Computed values

Formula & Symmetry & Case & Functional & Remark & Result & experimental value \\
\hline
amorphous InGaZnO4 (cooled at 270 K/ps) & - & O atom (bonded to 3 In and 1 Zn; 3.82 Å from the defect) at interstitial H (charge +1; as a hydroxyl; nearest metals Ga at 2.4 Å, Zn at 2.5 Å, Zn at 2.6 Å, In at 2.9 Å and Zn at 2.9 Å) & HSE06 on r2SCAN geometries & such values missed their lab check; a learned potential made the glass; includes a lasting rearrangement of the glass & ¹⁷O QCC (C_Q) 1.80 MHz & - \\
alpha-quartz SiO2 & P3221 & P on Si's site next to a vacancy of O, net spin 0 μB at charge +3 and 1 μB at charge +2, in a metastable form at charge +3 & HSE06 & the pair isn't bound at some charges; an unsure charge correction; such values missed their lab check & ħΩ (charge +3, +3/+2 configuration coordinate) 34 meV; relaxation energy in charge state +2, from the equilibrium geometry of charge state +3 3.33 eV; Huang–Rhys factor in charge state +2, starting from the geometry of charge state +3 66; ħΩ (charge +2, +3/+2 configuration coordinate) 47 meV & - \\
aqueous half-reaction [Fe(C5H7O2)(H2O)4]²⁺ + e⁻ ⇌ [Fe(C5H7O2)(H2O)4]⁺ & - & ligand, in any protonation state: acetylacetonate & r2SCAN-D4/SMD//B3LYP-D4 with no outer waters and a literature proton hydration energy & the same calculation in ωB97M-V/SMD missed its lab check; the method's mean absolute error on like measurements is 0.26 V & standard potential E° vs. SHE 0.50 V & - \\
NiAs-type IrSn & - & r2SCAN structure & r2SCAN + spin-orbit coupling & - & Fermi velocity averaged over the Fermi surface 8.47 ×10⁵ m/s & - \\
a shorted capacitor of tetragonal (P4mm) PbTiO3 (001) between Pt(001) electrodes & - & 16 cation planes thick, ending in TiO2 below and PbO above, fcc Pt strained to fit the film, abrupt single-domain model & PBEsol on r2SCAN+rVV10 geometries & not checked against measurements; a band edge is near the Fermi level in r2SCAN+rVV10, so carriers may spill into the film; such voltages were far off in lab checks, mostly with the wrong sign & built-in voltage (Φ_Bn,top − Φ_Bn,bottom)/q at D = 0 0.57 V & - \\
Cl + Tc system (two neutral atoms in free space) & - & lowest electronic state found, the interaction energy over the bare nuclei's repulsion & scalar-relativistic r2SCAN & not checked against measurements & ratio of the interatomic potential to the unscreened nuclear Coulomb repulsion at 0.25 Å 0.188; ratio of the interatomic potential to the unscreened nuclear Coulomb repulsion at 0.3 Å 0.149; ratio of the interatomic potential to the unscreened nuclear Coulomb repulsion at 0.35 Å 0.121; ratio of the interatomic potential to the unscreened nuclear Coulomb repulsion at 0.4 Å 0.0967; ratio of the interatomic potential to the unscreened nuclear Coulomb repulsion at 0.45 Å 0.0776; ratio of the interatomic potential to the unscreened nuclear Coulomb repulsion at 0.5 Å 0.0633 & - \\
diamond cubic Si & Fd-3m & interstitial Ta, net spin 2 μB at charge +1 and 1 μB at charge 0 & DD-r2SCAN & the spin is unsure & (+/0) defect level above the top of the valence band 0.59 eV; donor ionization energy (+/0) 0.56 eV & Si (Fd-3m): defect level below the conduction band = 0.58 eV (for Ta, donor, interstitial), defect level below the conduction band = 0.58 eV (for Ta, donor, probably interstitial) \\
[La(NO3)(H2O)7]²⁺ complex in water & - & square antiprismatic, singlet, ligand bound by 1 O; ligand, in any protonation state: nitrate & ωB97M-V/SMD//B3LYP-D4 with no outer waters & - & La–O(ligand) WBI 0.27; smallest La–O(water) Wiberg bond index (WBI) 0.26; largest La–water Wiberg bond order 0.27 & - \\
ZnEt2 adsorbed on fluorinated α-Al2O3(0001), with 15.3 bridging F per nm² & - & coverage 0.73 per nm², intact & ωB97M-V//r2SCAN+rVV10 & not checked against measurements & adsorbate binding energy E_b (more negative = stronger binding) -0.43 eV & - \\
the reaction hfac* + N2H4* → Hhfac* + NH2NH* on Rh(211) & - & Hhfac: hexafluoroacetylacetone (enol), hfac: hexafluoroacetylacetonate & harmonic transition-state theory on optB88-vdW//rev-vdW-DF2 & the same calculation in rev-vdW-DF2 missed its lab check on barriers; a lower minimum lies just before the saddle & log10 of the forward rate coefficient in s⁻¹ per surface site at 200 °C, for unit coverages of the reactants 9.8; log10 of the forward rate coefficient in s⁻¹ per surface site at 300 °C, for unit coverages of the reactants 10.2; log10 of the forward rate coefficient in s⁻¹ per surface site at 400 °C, for unit coverages of the reactants 10.6 & - \\
gaseous NF3 & - & name: nitrogen trifluoride & ωB97X-D3(BJ) & - & charge on the N atom from Hirshfeld population analysis (HPA) 0.15 e; per-atom F Hirshfeld charge -0.05 e & - \\
zirconium vacancy defect in the amorphous phase of Zr41Si11N48 & - & mean over sites & PBEsol on r2SCAN geometries & not checked against measurements; a learned potential made the glass; sites were chosen for an easy hop of the host's atom & E_m (adjacent Zr atom into the vacancy) 2.03 eV & - \\